Calculated properties

We ran RPBE on Si substituting for Co at the coincidence interface of Si-terminated CoSi2(111) with N-terminated WC-type TaN(0001) (one antisite atom per 0.86 nm², 7:12 coincidence of surface cells, 10.9° rotation, TaN strained by -2.2% and -2.2%) (remark: the same calculation in r2SCAN missed its lab check; an idealized interface, with no sites tried inside the TaN; a lower structure may exist; the clean interface may be only metastable; the conductor would break within itself first; the fracture surfaces are metastable) and found that its Rice-Wang change in the work of separation per antisite atom (negative if embrittling) (antisite atom on the TaN fracture surface) is -0.85 eV. When Si substituting for Ni at the coincidence interface of Pnma NiSi(010) with Ta-terminated WC-type TaN(0001) (one antisite atom per 1.42 nm², 5:19 coincidence of surface cells, 7.4° rotation, TaN strained by 3.5% and -3%) is calculated with RPBE (remark: the same calculation in r2SCAN missed its lab check; an idealized interface, with no sites tried inside the TaN; a lower, rearranged form on a fracture surface isn't counted; the conductor would break within itself first), the Rice-Wang change in the work of separation per antisite atom (negative if embrittling) (antisite atom on the NiSi fracture surface) is -0.32 eV. We ran PBEsol on Si substituting for Ti at the (011) twin boundary in C54 TiSi2 (one antisite atom per 1.13 nm², with a the shortest axis and c the longest) (remark: not checked against measurements; the fracture surfaces are metastable) and found that its Rice-Wang change in the work of separation per antisite atom (negative if embrittling) (antisite atom at its most stable site on either fracture surface) is -2.53 eV. We ran PBEsol on Ru substituting for Al at the RuAl(110)/Ti-terminated TiN(111) coincidence interface (one antisite atom per 1.64 nm², 13:21 coincidence of surface cells, 11.3° rotation, TiN strained by 1.7% and -1.2%) (remark: the same calculation in r2SCAN missed its lab check; an idealized interface, with no sites tried inside the TiN; the conductor would break within itself first) and found that its Rice-Wang change in the work of separation per antisite atom (negative if embrittling) (antisite atom on the RuAl fracture surface) is 0.59 eV. We ran r2SCAN on silicon substituted for molybdenum at the (114)[1-10] symmetrical tilt grain boundary in C11b-structured MoSi2 (one antisite atom per 0.81 nm²) (remark: not checked against measurements; the host has moments that may be an artifact; the fracture surfaces are metastable) and found that its Rice-Wang change in the work of separation per antisite atom (negative if embrittling) (antisite atom left where the cleavage finds it) is -3.49 eV, its change in the work of separation per area (antisite atom left where the cleavage finds it) is -0.69 J/m² and its free-surface segregation energy from a substitutional site in bulk MoSi2 (negative if bound) (antisite atom left where the cleavage finds it) is -6.27 eV. When Al_Sc at the Al3Sc(111)//Ti(0001) CSL interface (1 antisite/0.87 nm², supercell matching 1:4 surface cells, rotation θ = 0°, ε(Ti) = -1.6%, -1.6%) is calculated with r2SCAN (remark: this method missed its lab check; an idealized interface, with no sites tried inside the Ti; the conductor would break within itself first), the Rice-Wang change in the work of separation per antisite atom (negative if embrittling) (antisite atom on the Al3Sc fracture surface) is 0.72 eV and the change in the work of separation per area (antisite atom on the Al3Sc fracture surface) is 0.13 J/m². When substitutional Al on the Sc site at the Σ5 (310)[001] symmetric tilt grain boundary in L1₂-ordered Al3Sc (one antisite atom per 1.06 nm²) is calculated with PBEsol (remark: not checked against measurements), the Rice-Wang change in the work of separation per antisite atom (negative if embrittling) (antisite atom at its most stable site on either fracture surface) is -0.53 eV. When Si substituting for Ni at the metastable form of the coincidence interface of Si-terminated NiSi2(111) with N-terminated TiN(111) (one antisite atom per 0.88 nm², 7:12 coincidence of surface cells, 10.9° rotation, TiN strained by -2.8% and -2.8%) is calculated with PBEsol (remark: the same calculation in r2SCAN missed its lab check; an idealized interface, with no sites tried inside the TiN; the clean interface may be only metastable; the conductor would break within itself first; the fracture surfaces are metastable), the Rice-Wang change in the work of separation per antisite atom (negative if embrittling) (antisite atom on the NiSi2 fracture surface) is -0.60 eV. We ran RPBE on Al-site Co at the commensurate CoAl(110)/3C-SiC(111) heterointerface, Si-terminated on the SiC side (one antisite atom per 0.90 nm², 8:11 coincidence of surface cells, 12.4° rotation, SiC strained by 3.1% and -3.3%) (remark: the same calculation in r2SCAN missed its lab check; an idealized interface, with no sites tried inside the SiC; the host has moments that may be an artifact; the interface was relaxed in a higher electronic state) and found that its Rice-Wang change in the work of separation per antisite atom (negative if embrittling) (antisite atom on the CoAl fracture surface) is 0.25 eV. When Si in place of Ni at the Σ = 5 (310) symmetric tilt grain boundary (tilt axis [001]) in fluorite NiSi2 (one antisite atom per 0.92 nm²) is calculated with PBEsol (remark: not checked against measurements; the fracture surfaces are metastable; the cut leaves faces that lie above the crystal's plain ones), the Rice-Wang change in the work of separation per antisite atom (negative if embrittling) (antisite atom at its most stable site on either fracture surface) is -0.85 eV. We ran PBEsol on Al_Ir substitutional defect at the coincidence-site interface of IrAl(110) and Ta-terminated WC-structured TaN(0001) (one antisite atom per 1.14 nm², 9:16 coincidence of surface cells, 5.9° rotation, TaN strained by -0.4% and -4.2%) (remark: the same calculation in r2SCAN missed its lab check; an idealized interface, with no sites tried inside the TaN; the conductor would break within itself first) and found that its Rice-Wang change in the work of separation per antisite atom (negative if embrittling) (antisite atom on the IrAl fracture surface) is -1.15 eV. When Sc substituting for Al at the coincidence interface of Al3Sc(111) with N-terminated TiN(111) (one antisite atom per 0.87 nm², matched at 1:4 surface cells, rotated by 0°, TiN strained by -3.4% and -3.4%) is calculated with RPBE (remark: the same calculation in r2SCAN missed its lab check; an idealized interface, with no sites tried inside the TiN; the conductor would break within itself first), the Rice-Wang change in the work of separation per antisite atom (negative if embrittling) (antisite atom on the TiN fracture surface) is -2.71 eV.